Calculated properties

Calculations on MgHg6Te7 [R3m] with SOGGA11-X yield a calculated band gap of 1.5 eV.
With r2SCAN+rVV10, we obtain for Sc4GaC2Sb [P-6m2] an average DOS within approximately ±0.2 eV of the Fermi level of 0.244 states/eV per atom.
With PET-OMAD-S (machine-learned potential), we obtain for Zr3InN [Pm-3m] a Hill shear modulus of 48.14 GPa, a VRH Young's modulus of 128.9 GPa, an elastic stiffness coefficient c11 of 205.5 GPa, an elastic stiffness coefficient c12 of 97.46 GPa, an elastic stiffness coefficient c44 of 44.58 GPa and a ν (Hill average) of 0.339.
With r²SCAN, we obtain for NbWPtCu [Pmm2] a mass density of 14.77 g cm⁻³, a mean distance to the closest neighbouring atom of 2.727 Å, a length of lattice vector a of 2.731 Å, a unit cell dimension b of 4.478 Å, a cell length c of 4.920 Å and an average distance from the Pt site to its 12 nearest neighbors of 2.770 Å.
With PBEsol, we obtain for Cr4Cd2CAs [P-3m1] (remark: not the ground state; doubtful) an average DOS within approximately ±0.2 eV of the Fermi level of 0.990 states/eV per atom, a Hill shear modulus of 88.28 GPa, a VRH Young's modulus of 224.5 GPa, an elastic stiffness coefficient c11 of 287.2 GPa, an elastic stiffness coefficient c12 of 93.04 GPa and an elastic stiffness coefficient c13 of 106.0 GPa.
Calculations on Nb2CoCu [I4/mmm] with r2SCAN+rVV10 yield an average DOS within approximately ±0.2 eV of the Fermi level of 0.842 states/eV per atom.
With PBEsol, we obtain for SrMoFeP2 [I-4m2] (spins parallel) an average DOS within approximately ±0.4 eV of the Fermi level of 0.711 states/eV per atom, a DOS spin polarization near E_F of -25.86 % and a largest local magnetic moment (spin contribution) of 1.732 Bohr magnetons.
With HSE06, we obtain for Cd2Zn2Se3Te [C2] ((001) plane strained biaxially by +1%, remaining dimensions unchanged) a mean distance to the closest neighbouring atom of 2.563 Å, a shortest Zn–neighbor distance in the first coordination shell of 2.499 Å and a longest Zn bond length in the first coordination shell of 2.655 Å.